## w-ZnO:Ca with Ca at 50% of cation sites, σ = 0, single SQS configuration, Zn24Ca24O48
r²SCAN results
remark: not checked against measurements
k_t²: 33.0 %

## 4H-SiC (P6_3mc), scandium–magnesium complex (Sc_Si–Mg_Si), 4H polytype, charge +1, spin 2, on the hexagonal site of Si and the quasi-cubic site of Si, about Cs symmetry, nucleus: Mg with 4 C at 2.09 to 2.15 Å, part of the defect, 5.08 Å from the atom with the most spin
PBEsol on HSE06 geometries results
remark: the ground state is unsure; not a gapped ground state in this method
²⁵Mg quadrupolar coupling constant CQ: 0.12 MHz
Voronoi atomic spin population ρ: 0.131 electrons

## amorphous InGaZnO4 with 6.9 OH per nm², band of the O-H stretch of OH bonded to Ga (one mode per cell) at the reacting site before the step O-H* + Si(OEt)4 → O-Si(OEt)3* + EtOH, 1.2 nm² cell
rev-vdW-DF2 results
remark: one small patch, and a learned potential made the glass
average length of the stretching bonds: 0.973 angstrom

## short-circuited Ru(0001)/Hf0.5Zr0.5O2(111)/Ru(0001) capacitor with a polar Pca2_1 film, 6 cation planes thick, ordered alloy, hcp Ru strained to fit the film, abrupt single-domain model, polarization counted from cubic fluorite, with Sn in place of all the outermost cations at its top interface, polarized toward the top interface
RPBE on r2SCAN+rVV10 geometries results
remark: the same calculation in HSE06 missed its lab check
electron SBH at the interface on the tail side of the polarization vector: 1.65 eV
φBn at the interface where P points from the film into the electrode: 1.96 eV
EF − EV at the interface that the polarisation points away from: 2.51 eV
φBp at the interface where P points from the film into the electrode: 2.21 eV

## zincblende ZnS, palladium-on-zinc substitution (Pd_Zn)
HSE results
ZPL of the conduction-band-to-defect transition (initial charge state 0): 1.72 eV
dFC (electron capture, initial charge state 0): 0.32 eV
mean phonon energy ħω for electron capture at q = 0: 31 meV
lower-bound Huang-Rhys factor for capture of an electron by the defect with charge 0: 10.5
classical electron capture barrier for charge state 0: 1.51 eV
photoluminescence peak energy for radiative recombination of a conduction-band electron with the defect in charge state 0: 1.40 eV

## H interstitial in amorphous In-Al-Zn-O (In:Al:Zn = 3:1:2), 154-atom supercell, sample 4, EF at the CBM, referenced to ½H2
DD-PBE0 results
remark: a learned potential made the glass; not checked against measurements; includes a lasting rearrangement of the glass
most-stable-site formation energy (charge -1, OH plus two adjacent trapped electrons): -0.45 eV

## amorphous GaZnO_x (Ga/Zn = 2/1), Ga atom (bonded to 4 O; 2.36 Å from the defect) at interstitial H (charge -1; as a hydroxyl; nearest metals Ga at 2.4 Å, Ga at 2.6 Å, Ga at 2.8 Å, Ga at 2.9 Å and Ga at 3.1 Å)
r²SCAN results
remark: such values missed their lab check; a learned potential made the glass; metals trap two of the electrons
⁷¹Ga quadrupolar coupling constant C_Q: -13.3 MHz
η (EFG): 0.31

## reaction NiCp(NO)* → Ni(NO)* + (Cp)* on Ni/Si-terminated NiSi(111) precovered with 5.2 CH3 per nm², 1.16 nm² of surface per periodic cell
r2SCAN+rVV10//rev-vdW-DF2 results
remark: the same calculation in rev-vdW-DF2 missed its lab check on clean surfaces' barriers; the layer rearranges into a higher form than its reference, and a lower one may exist; an adsorbed state may be short-lived; a lower path may have been missed
forward barrier Ea,fwd, referenced to the adsorbed reactant: 2.16 eV

## SiH2OCH(CH3)2(ads) on Ti5Si3(0001) with Si/Ti termination
rev-vdW-DF2 results
remark: the program warned about an electronic state
closest O(ads)–Ti(surf) contact: 2.12 angstrom
closest Si(ads)–Ti(surf) contact: 2.54 angstrom
closest H(ads)–Ti(surf) contact: 2.03 angstrom
internal C-C bond length of the adsorbate: 1.52 angstrom
intra-adsorbate C–O bond length: 1.47 angstrom
intra-adsorbate O–Si bond length: 1.73 angstrom

## cyclo[C(CH2CH3)CH2CH2CH2CH]* → cyclo[C(CH2CH3)CH2CH2CHCH]* + H* on Rh(100)
harmonic transition-state theory on RPBE//rev-vdW-DF2 results
remark: the reactant is unbound in this method, so this means little
log10 k_fwd (s⁻¹) at 200 °C: 10.4
log10 k_fwd (s⁻¹) at 300 °C: 10.9
log10 k_fwd (s⁻¹) at 400 °C: 11.3

## aqueous cleavage of the Si-O bond of Si(C(CH3)3)(CH3)2-OSiH3 (a cluster model of a silylated oxide or low-k film) by F⁻, associative pathway, 3 additional explicit waters, etchant concentration 1 mol/L
PBE0-D3(BJ)/SMD//B3LYP-D4 results
remark: this method missed its lab check; the change with temperature is unreliable
log₁₀(k_TST/s⁻¹) per bond (80 °C, [etchant] = 1 M): -6.1

## layered hexagonal (held flat) GaN with In on 8.33% of the cation sites, clamped to the wurtzite phase's (0001) plane at -1% biaxial strain, one quasi-random Ga44In4N48 cell
GGA-PBEsol results
remark: not checked against measurements
ΔE relative to the wurtzite film: 590.0 meV per formula unit

## amorphous TiSi2O6, one NH3 molecule, at one cell's bottleneck, in a ring of 3 Ti, 3 Si and 6 O atoms, centred 1.84 Å from the nearest atom of the undisturbed glass, closest contact H to O 2.00 Å
rev-vdW-DF2 on r2SCAN+rVV10 geometries results
remark: not checked against measurements; a learned potential made the glass
permeation activation energy EP (maximum along the most favorable pathway through the glass, measured from the free gas): 0.49 eV
activation energy for diffusion, from the most stable site to the top of the easiest path through the glass: 1.47 eV

## tetragonal (P42/nmc) ZrO2 with Sc on 12.5% of the cation sites and compensating vacancies on 3.12% of the O sites, clamped to the polar phase's (001) plane at 0% biaxial strain, in its own lowest orientation, one quasi-random Zr28Sc4O62 cell
DFT-LDA results
remark: not checked against measurements
min(apc, bpc, cpc): 5.011 angstrom
intermediate pseudocubic lattice parameter: 5.025 angstrom
pseudocubic long-axis length: 5.148 angstrom

## β-ZrF4(100) plus one ZrF4 formula unit, reaction Zr* + 4 F* + Hdmae(g) → ZrF3(dmae)(g) + HF(g) (dmae = 2-dimethylaminoethoxide) at the added Zr atom (originally bonded to 6 F), simulation cell with a 1.54 nm² cross-section parallel to the surface
HSE06-D3(BJ)//r2SCAN+rVV10 results
remark: r2SCAN+rVV10 missed its lab check on which materials etch
ΔE_rxn per atom removed (overall reaction): 1.39 eV

## gas-phase ligand exchange between Ta(CH3)3Cl2 and GeH4 to form TaH(CH3)2Cl2 and GeH3CH3
ωB97X-D3(BJ) results
singlet TS entropy relative to isolated reactants (T = 298 K, p = 1 bar): -177.8 J/(mol K)
ZPVE term in the enthalpy barrier for the singlet channel with respect to infinitely separated reactants: 18.3 kJ mol⁻¹

## reaction acac* → CH3CCHC(CH3)O* + O* on Al/Cu-terminated θ-CuAl2(101), acac: acetylacetonate
RPBE//rev-vdW-DF2 results
remark: not checked against measurements; the surface itself rearranges
energy change of the surface reaction, each species adsorbed on its own: 0.22 eV

## bare Cu(110) surface, ordered monolayer of the phosphonic acid C6H7O3P (R-PO(OH)2 → RPO3H* + ½ H2, R = phenyl), grafting density 3.72 molecules/nm², 1 per simulation cell
r2SCAN+rVV10 on rev-vdW-DF2 geometries results
remark: this kind of calculation missed its lab check; such changes were mostly too negative; a thicker slab binds a little more weakly
work function difference (coated minus uncoated): -1.05 eV

## reaction Al(CH3)3* + ZrCl4* → Al(CH3)3Cl* + ZrCl3* on D0₂₃-structured ZrAl3(110) with Al termination
harmonic transition-state theory on optB88-vdW//rev-vdW-DF2 results
remark: the same calculation in rev-vdW-DF2 missed its lab check on barriers
log10 of the forward rate constant in site⁻¹ s⁻¹ at 200 °C and unit coverages: -2.5
log10 of the forward rate constant in site⁻¹ s⁻¹ at 300 °C and unit coverages: 0.4
log10 of the forward rate constant in site⁻¹ s⁻¹ at 400 °C and unit coverages: 2.4
log10 kb (s⁻¹ per site, unit coverages) at 300 °C: 7.6

## polar orthorhombic (Pca21) HfO2 with La on 6.25% of the cation sites and compensating vacancies on 1.56% of the O sites, with the dopants filling adjacent cation planes in turn, normal to the polar phase's b axis, stress-free, Hf30La2O63 cell, single domain, axis 1 the long one and 3 along the polarization as counted from fluorite
GGA-PBEsol results
remark: not checked against measurements
piezoelectric charge coefficient (d33): -2.8 pm/V
piezoelectric charge coefficient (d31): -3.8 pm/V
piezoelectric charge coefficient (d32): -1.7 pm/V
piezoelectric charge coefficient (d15): -4.6 pm/V
piezoelectric charge coefficient (d24): 7.1 pm/V
d33,f (clamped film, along c): -4.49 pm/V

## beta-Ga2O3, oxygen–silicon complex (O_i–Si_Ga), charge +1, at a 4-fold site of Ga and a 3-fold site of O, Cs symmetry, atom: the defect's O, with 1 O and 1 Si as neighbours
r²SCAN results
Einstein frequency along the stiffest axis (all other atoms fixed): 789 cm-1
Einstein-oscillator wavenumber ν̃_E for one atom vibrating along its second-stiffest axis in an otherwise rigid lattice: 680 cm-1
single-atom vibrational frequency in the softest direction with all other atoms frozen: 253 cm-1

## single Sb adatom on the Hf(0001) surface
GGA-PBEsol results
minimum adatom–Hf distance at the TS of the lowest-barrier hop: 2.81 angstrom
height h at the TS of the most favorable hop, above the top atom of the clean surface: 2.14 angstrom
unsigned Hirshfeld spin moment of the adatom in the transition state for the easiest hop: 0.00 μB

## zinc blende AlN with Sr on 8.33% of the cation sites and Si on 8.33% of the cation sites, stress-free, one quasi-random Al40Sr4Si4N48 cell
r2SCAN+rVV10 results
effective coordination number around N: 3.6
mean bond length of nitrogen atoms: 1.886 angstrom

## aqueous conversion of [Ca(C3H2O4)(OH)(H2O)5]⁻ (capped trigonal prismatic, singlet, ligand bound by 1 carboxyl O) to [Ca(C3H2O4)(OH)(H2O)4]⁻ (octahedral, singlet, ligand bound by 1 carboxyl O), balanced by liquid water; ligand, in any protonation state: malonate
LC-ωPBE-D3(BJ)/SMD//B3LYP-D4 with no outer waters results
remark: not checked against measurements
standard Gibbs energy change at 25 °C: -10.4 kJ mol⁻¹

## oxygen vacancy (V_O) in amorphous indium gallium zinc oxide with In:Ga:Zn = 1:2:1, average over sites
HSE06 + transition-state theory with r2SCAN prefactors results
remark: a learned potential made the glass; not checked against measurements; leaves out hops that are too fast for the theory, which lowers the mean
log10 k_hop(250 °C) in s⁻¹, minimum-Em vacancy jump, vacancy charge +2: 7.0
log10 k_hop(400 °C) in s⁻¹, minimum-Em vacancy jump, vacancy charge +2: 8.3

## amorphous Ga-Zn oxide (Ga:Zn = 5:1), Ga atom (bonded to 4 O at 1.84 to 1.89 Å) (the lower in coupling of 2 such), defect-free, quenched sample 7
LAK on r2SCAN geometries results
remark: such values missed their lab check; a learned potential made the glass
⁷¹Ga quadrupolar coupling constant C_Q: -15.0 MHz

## N_O point defect close to the interface of amorphous HfO2 on amorphous InGaZn4O7, 6.7 Å deep in a-InGaZn4O7, measured from interface 1
HSE results
remark: one site in one model; one charge is only metastable; the glass itself may hold the carrier; includes a wider rearrangement of the stack; an unsure charge correction; its depth differs with its charge; this method missed its lab check
ε(+4/+3) − E_VBM, a-InGaZn4O7: 3.10 eV

## β-Si3N4(0001) surface with 6.0 NH2/nm² and 6.0 NH/nm², reaction N-SiH2(NEt2)* + NH2 → N-SiH2(NH2)* + NEt2 (ligand's substitution by a radical; following N-H* + SiH2(NEt2)2 → N-SiH2(NEt2)* + HNEt2; the grafted Si is bonded to one NH of the surface), cell cross-section 1.50 nm² parallel to the surface
rev-vdW-DF2//r2SCAN+rVV10 results
remark: not checked against measurements
reaction energy from separated reactants to separated products: -0.60 eV
E_rxn with the gaseous product still adsorbed, relative to the separated reactants: -0.84 eV
desorption energy of the gaseous product: 0.23 eV

## AlN(10-10) passivated with a single OH on every outermost Al and a single H on every outermost N, etch step *Al + *OH + HF(g) + HF(g) → *Al-F + HF(g) + H2O(g) (HF turning OH into H2O, with a second HF as the proton's relay), computational cell spanning 0.93 nm² in the surface plane
r2SCAN+rVV10 results
remark: the surface is metastable, as it has a lower form
energy of the highest occupied state of the initial slab, referenced to vacuum: -6.95 eV
slab conduction band minimum (CBM) including surface states, relative to vacuum, before reaction: -1.85 eV
change in the slab's outward dipole per simulation cell on going from the unreacted surface to the saddle point: -0.18 e Å

## α-quartz SiO2, sulfur–carbon complex (S_O–C_Si), charge +1, spin 1/2, about C1 symmetry, nucleus: O with 2 Si at 1.61 Å, 3.29 Å from the atom with the most spin
HSE results
PAW-sphere p spin population of the atom: 0.007 electrons

## gaseous TaCl4(NH2), name: amidotetrachlorotantalum
binary-encounter-Bethe (BEB) theory on G0W0 levels//ωB97X-D3(BJ) results
remark: not checked against measurements
total ionisation cross section σ_ion for 12 eV electrons: 0.265 Å²
total ionisation cross section σ_ion for 15 eV electrons: 2.86 Å²
total ionisation cross section σ_ion for 20 eV electrons: 8.04 Å²
total ionisation cross section σ_ion for 30 eV electrons: 14.7 Å²
total ionisation cross section σ_ion for 50 eV electrons: 19.8 Å²
total ionisation cross section σ_ion for 70 eV electrons: 20.7 Å²

## clean Co(0001) surface, Ta atom (in Cl4Ta; bonded to 4 Cl, and to 2 Co of the surface) of the adsorbed product of the step TaCl5 → TaCl4* + Cl*, adsorbed at an areal density of 1.19/nm²
PBEsol ΔSCF on r2SCAN+rVV10 geometries results
remark: not checked against measurements; the product may have lower forms; about the mean of a spin-split line; less sure for a transition metal in a compound
XPS chemical shift of Ta 4f7/2 vs. Ta bonded to 5 Cl in TaCl5(g) (adsorbate-free surface work function added): -4.26 eV